tetragonal calcium scandium antimonide CaScSb (space group P4/nmm) / PBEsol (remark: doubtful) / ρ$_{ph}$(300 K) in the ab plane 76.46 micro-ohm cm / phonon resistivity ρ$_{ph}$ parallel to c at T = 300 K 99.01 micro-ohm cm / electron-phonon coupling constant λ 0.379 / electron mean free path λ (300 K) 3.959 nm